Calculated properties

[DFT (r2SCAN)] Ti2PtNiAl2 intermetallic in P-6m2, no. 187, (11-20) surface, 4.3 Å film: density of states within about 0.2 eV of the Fermi energy = 1.083 states/eV per atom
[PBEsol+D3] Na4AlGa3P4H4 in Cm, no. 8 (remark: doubtful: it includes the strain energy of another functional's geometry): heat of formation = -0.45 eV/atom
[DFT (r2SCAN)] HfZrS2Se2, Bi substituting for Se (site 1 of 4) in a sheet, 1 in 12: unit-cell parameter a = 3.705 Å, unit-cell parameter b = 12.97 Å, geometric thickness (center to center of the outermost atoms) = 3.706 Å, mean distance between the dopant and its 3 nearest neighbours = 3.087 Å, per-atom area change ΔA/A0 = -0.375 %
[MACE-MPA-0 (machine-learned potential)] chalcopyrite ZnSiN2, lithium substituting for zinc (Li(Zn)), 1 in 8: energy of substitution = -0.42 eV